Computed values

trigonal Li2SnSTe2 (P3m1) / DFT (r2SCAN) / volume: 24.1 Å³/atom
WSTe (R3m) / DFT (LDA) / volume: 20.4 Å³/atom